When Pb2ZrTiO6 [R3m] is calculated with HSE06 hybrid DFT, the calculated bandgap is 4.10 eV.